Computed values

Within r2SCAN, AgCl3H4N [P-4m2] is found to have a states at the Fermi level per eV per atom of its element (Ag 4d) of 0.42, a states at the Fermi level per eV per atom of its element (N 2p) of 0.00, a states at the Fermi level per eV per atom of its element (H 1s) of 0.00 and a states at the Fermi level per eV per atom of its element (Cl 3p) of 0.25.
Cu2F6Mg [Pnnm] was studied in r2SCAN, where its formation energy equals -2.4 eV per atom.
La2Rh12Sb7 [P-3] was studied in r2SCAN, where its resistivity times mean free path along worst axis equals 30.4 ×10⁻¹⁶ Ω m².
Within r2SCAN, CCl2Hg2N2 [P2_1/c] is found to have an electron density of states mass of 0.67 m_e, an effective density of conduction states at 300 K of 1.4e+19 per cm³, a distance to the next conduction band of 0.91 eV, a hole mass of 1.4 m_e, a hole density of states mass of 1.4 m_e and an effective density of valence states at 300 K of 4.2e+19 per cm³.
Within r2SCAN, AlGaMgO4 [Imma] is found to have a shear modulus of 115 GPa, a Young's modulus of 291 GPa, a Poisson ratio of 0.26, a density of 4.55 g/cm³, a hydrostatic bulk modulus of 204 GPa and a universal anisotropy index of 0.53.
La3FeSiS7 [P63] was studied in r2SCAN, where its electron effective mass equals 0.94 electron masses.
Within r2SCAN, AuNbNiTi [P4mm] is found to have an absorption of a small sphere in water (400 to 700 nm) of 10 μm²/μm³ and an absorption of a small sphere in water (700 to 1350 nm) of 3.6 μm²/μm³.
Mg2PdAl [P63/mmc] was studied in r2SCAN, where its nearest neighbours (Pd–Al) equals 2.53 Å and its nearest neighbours (Mg–Pd) equals 2.87 Å.